{"compound": "hexagonal Hf3PtAl3Ge2", "space_group": "P-62m", "method": "r2SCAN meta-GGA", "mean Bader charge (Hf) [e]": 1.42, "mean Bader charge (Pt) [e]": -4.02, "mean Bader charge (Al) [e]": 1.54, "mean Bader charge (Ge) [e]": -2.42}
{"compound": "rhombohedral Fr3Ag3Bi2", "space_group": "R-3m", "method": "HSE06 hybrid DFT", "calculated least direct gap [eV]": 1.78, "calculated band gap with spin-orbit coupling [eV]": 1.17, "calculated least direct gap with spin-orbit coupling [eV]": 1.49}